Computed values

Formula & System & Functional & Remark & Oxygen-17 quadrupolar coupling C_Q [MHz] & EFG asymmetry parameter η \\
\hline
InGaZnO$_{4}$ in a low-density amorphous state at 5.53 g/cm³ & O atom (bonded to 1 In, 1 Ga and 2 Zn at 1.89 to 2.17 Å), pristine, quenched model 3 & r2SCAN & such values missed their lab check; a learned potential made the glass & 2.53 & 0.66 \\